DFT results

Formula  System  Method  Remark  Result
substitutional Si on the C site near the SiO2/4H-SiC(1-100) interface  in 4H-SiC, d = 1.0 Å from interface 2, site CN = 4 (Si)  HSE06 hybrid DFT  one site in one model  net spin moment (charge state +1) 1 μB; length of the Si atom's shortest bond, to Si (charge state +1) 2.180 Å; intrinsic atomic orbital (IAO) charge of the Si atom (charge state +1) -0.20 e; largest Hirshfeld spin of one atom, on Si (charge state +1) 0.24 μB
regular Si atom (as a self-trapping site) near the interface of SiO2 on Si(001) (model 3)  3.4 Å from interface 2 in a-SiO2, coordinated by 4 O  HSE06 hybrid DFT  one site in one model  net spin moment (charge state 0) 0.00 μB